formula	symmetry	functional	result
ScAl5N6	P3m1	PET-MAD-S 1.6 (machine-learned potential)	bulk modulus B0 184 GPa
CaTiIr2	P4/mmm, tetragonal	PBEsol+SOC	DOS near EF (about ±0.2 eV) 0.419 states/eV per atom